| crystal | symmetry | system | method | remark | result | observed |
|---|---|---|---|---|---|---|
| Cd$_{3}$Zn$_{3}$Se$_{2}$Te$_{4}$ | No. 156 | neutral vacancy on the selenium sublattice (VSe) (next to 3 Cd and 1 Zn), vs. pure elements, 36 atoms/cell | SevenNet-0 (machine-learned potential) | - | formation energy 2.8 eV | - |
| (11$\bar{2}$0) GaAlNP surface | No. 160 | slab thickness = 3.5 Å | HSEsol | - | theoretical band gap 3.4 eV | - |
| As$_{2}$FeAlO$_{6}$ | No. 160 | neutral arsenic antisite on the iron site (AsFe), 40-atom simulation cell | PBEsol | - | mean outward shift of the defect site's first shell of neighbours 0.043 Å; largest shift of a host atom 0.099 Å | - |
| (110) cubic GaN surface | - | slab thickness = 4.8 Å | PW91 | - | ionization potential 5.6 eV | GaN (P63mc): ionisation energy 7.5 eV (p-type; sum of electron affinity and band gap) |
| Cs$_{4}$PBr | No. 166 | - | PET-OMat-S (machine-learned potential) | without LO-TO splitting | highest zone-center phonon 173 cm-1 | - |
| InGaZnO4 | R3m | neutral Ga-on-In antisite, 28-atom cell, from the pure elements | WC | doubtful: it includes the strain energy of another functional's geometry | formation energy -0.3 eV | - |
| CrSBr | No. 59 | ultrathin sheet, 2 monolayers | LDA | - | ionization potential 5.9 eV | - |
| H$_{12}$CrN$_{4}$Cl$_{2}$I | No. 12 | selenium substituting for chlorine (SeCl), sublattice concentration 1/4 | PBEsol | - | net spin moment of the cell 5 μB; largest spin moment on one atom 2.839 μB | - |
| claudetite (As$_{2}$O$_{3}$) | No. 14 | - | B3LYP | - | theoretical band gap 5.4 eV | band gap 4.0 eV (monoclinic) |
| Fe-Pd compound FePd | No. 166 | (11$\bar{2}$0) surface, slab thickness = 6.8 Å | PBE | - | surface energy 1.7 J/m2 | - |
| Nb-W-Mo compound NbWMo | No. 42 | (010) surface, slab thickness = 11.4 Å | PBEsol | doubtful: it includes the strain energy of another functional's geometry | surface energy 3.1 J/m2 | - |
| zirconium nitride (ZrN) | No. 194 | (10$\bar{1}$0) surface, slab thickness = 5.5 Å | PBE | - | surface energy 1.4 J/m2 | - |
| ordered Hf$_{0.5}$Ti$_{0.5}$O$_{2}$ | No. 26 | neutral vacancy on the oxygen sublattice (VO) (next to 2 Ti), vs. pure elements, 24 atoms/cell | PBEsol | - | formation energy 6.0 eV | - |
| ordered InTe$_{0.5}$Se$_{0.5}$ | No. 8 | ultrathin sheet, 1 monolayer | LDA | - | electron affinity 4.3 eV | - |
| titanium cobalt iridium antimonide (Ti$_{4}$Co$_{3}$IrSb$_{4}$) | No. 215 | - | PET-OMat-S (machine-learned potential) | - | volume 18 Å³/atom | - |
| TiCrC2 | R-3m | - | PBEsol | - | volume 9 Å³/atom | - |
| HfZrSi2O8 | I-4m2 | neutral Si vacancy (site 1 of 2), 36-atom cell, from the pure elements | PBEsol | doubtful: it includes the strain energy of another functional's geometry | formation energy 15.2 eV | - |
| FeNiB2 | Pmn21 | (100) surface, 7.7 Å film | PBE | doubtful | surface energy 3.0 J/m2 | - |
| (11$\bar{2}$0) In$_{3}$GaN$_{3}$As surface | No. 156 | slab thickness = 5.4 Å | PBEsol | - | electron affinity 4.7 eV | - |
| Nb2Cr2CN | P4mm | Co substituting for Cr (next to 1 N), 1 in 8 | LDA | - | density of states within about 0.4 eV of the Fermi level 0.567 states/eV per atom; spin polarisation near the Fermi level -1.63 %; net spin moment of the cell 0.900 μB; largest spin moment on one atom 0.532 μB | - |
| SnPtSSe$_{3}$ | No. 12 | ultrathin sheet, 2 monolayers | HSE06@PBE | - | theoretical smallest direct gap 1.512 eV | - |
| BiTaNbGe$_{2}$Sb | No. 44 | - | PET-OMat-S (machine-learned potential) | - | transverse speed of sound in a polycrystal 2.576 km/s; elastic Debye temperature 313.3 K | - |
| BiInSb$_{4}$Te$_{9}$ | No. 8 | - | PBE+D3(BJ) | - | formation energy -0.2 eV/atom | - |
| SnSi$_{4}$CGe$_{4}$ | No. 44 | - | LDA | - | density of states within about 0.2 eV of the Fermi level 0.117 states/eV per atom | - |